Computed values

NaInBr4 (I-4) / GGA-PBEsol / electron band mass 0.61 m₀
Na2AgTlCl6 (R3) / r2SCAN meta-GGA / electron band mass 0.60 m₀
ordered SrS0.25Se0.75 (P4/mmm) / GLLB-SC (remark: doubtful) / electron band mass 0.43 m₀
ZnB2SiO6 (R-3) / TASK / electron band mass 0.71 m₀
Ga6NP4As (R3) / r2SCAN+D3(BJ)+SOC / electron band mass 0.12 m₀
GaAl2SbAs2 (Imm2) / GGA-PBEsol / electron band mass 0.35 m₀
Y3Sc2Al2N7 (R-3m) / r2SCAN meta-GGA / electron band mass 0.30 m₀
CsRbGeBr4 (I4mm) / r2SCAN+D3(BJ)-ATM / electron band mass 0.19 m₀
ordered AlP0.8Sb0.2 (I-4) / v2-sregTM (remark: doubtful) / electron band mass 0.33 m₀
BaSnO2 (Pmmn) / GGA-PBEsol (remark: doubtful) / electron band mass 0.97 m₀
ordered Mg0.5Hg0.25Zn0.25Se0.25Te0.75 (Cm) / SOGGA / electron band mass 0.06 m₀
K2HgSiS3Se (Cm) / GGA-PBEsol / electron band mass 0.24 m₀
Mg3GeN3 (R-3) / GGA-PBEsol / electron band mass 1.04 m₀
InGaTe2S (Cm) / EV93 / electron band mass 0.20 m₀
tricalcium aluminate (I4/mmm) / r2SCAN+D3(BJ) (remark: doubtful) / electron band mass 0.62 m₀
copper(I) nitrate (R-3c) / GGA-PBEsol / electron band mass 1.39 m₀
BeZn2SSe2 (Imm2) / DFT-LDA / electron band mass 0.15 m₀
Ga4CO4 (I-4) / HISS / electron band mass 0.30 m₀
K2PdS2 (Cmc21) / r2SCAN-L / electron band mass 0.87 m₀
ordered Ga0.2Sc0.8N (Imm2) / r2SCAN meta-GGA (remark: doubtful) / electron band mass 0.95 m₀
ordered Cd0.75Mg0.25S0.5Se0.5 (R3m) / r2SCAN meta-GGA / electron band mass 0.16 m₀
SrMgTi2SnO8 (Cm) / LAK (remark: doubtful) / electron band mass 2.17 m₀
ordered Ag2AuTa0.5Nb0.5Se2S2 (Pmm2) / mTASK (remark: doubtful) / electron band mass 2.07 m₀
KNaZn2P2 (P-3m1) / SOGGA / electron band mass 0.14 m₀
Mg2Zn5Te7 (R3m) / SOGGA / electron band mass 0.11 m₀
ordered CaSe0.8Te0.2 (I4/m) / WC (remark: doubtful) / electron band mass 0.36 m₀
SrScTe3 (C2/m) / MVS (remark: doubtful) / electron band mass 0.81 m₀
ordered LiTe0.75S0.25 (P1) / GGA-PBEsol / electron band mass 0.11 m₀
Fr2CuAgTiS4 (C222) / r2SCAN meta-GGA / electron band mass 0.93 m₀
Ba2AuO2Br (R-3m) / r2SCAN+D3(BJ)-ATM / electron band mass 0.64 m₀
Na2LiAsSe4 (I-4) / rMGGAC / electron band mass 0.68 m₀
MgZn2P2 (P-3m1) / HSE06 hybrid DFT / electron band mass 0.22 m₀